Simulation summary

Calculations on SnP3 (R-3m, No. 166) (cell and coordinates from the r²SCAN meta-GGA) with LAK yield a ballistic-limit conductance per cross-sectional area, current crossing the (0001) plane of 0.334 ×10¹⁵ S/m², a ballistic-limit conductance per cross-sectional area, current crossing the (10-10) plane of 0.231 ×10¹⁵ S/m², a ballistic-limit conductance per cross-sectional area, current crossing the (11-20) plane of 0.236 ×10¹⁵ S/m² and a ballistic-limit conductance per cross-sectional area, current crossing the (10-11) plane of 0.261 ×10¹⁵ S/m².
Calculations on Ta2N (P-3m1, No. 164) ((0001)-oriented single crystal, current direction [11-20], completely diffuse boundary scattering at the surfaces) with r²SCAN + a Boltzmann size-effect model (remark: not checked against measurements; its bulk resistivity comes from a calculation that missed its lab check) yield a thin-film resistivity at 295 K and 5 nm thickness of 36.0 μΩ·cm, a thin-film resistivity at 295 K and 10 nm thickness of 29.1 μΩ·cm and a thin-film resistivity at 295 K and 20 nm thickness of 25.5 μΩ·cm.
Calculations on octafluorocyclobutane adsorbed on fluorinated α-Al2O3(0001), with 15.3 bridging F per nm² (undissociated, 0.73 molecules/nm²) with RPBE-D3//r²SCAN+rVV10 (remark: not checked against measurements) yield a ΔE_ads (negative means binding) of -0.19 eV.
Calculations on H on N's site in wurtzite AlN (P63mc) (charge -1, 1 unpaired electron, H relaxed off the site, like an interstitial beside a vacancy) with HSE06 (partly with r²SCAN force constants) + T-matrix (remark: not checked against measurements; the defect's scattering is probably a little low; a weak resonance can come from the cell's size; leaves out scattering by the defect's spin or reorientation; the change in the bonds probably reaches beyond the atoms calculated; from a small supercell, whose images affect the defect strongly; rough, as a distortion around the defect is nearly unstable) yield a frequency of resonant phonon scattering of 3.0 THz.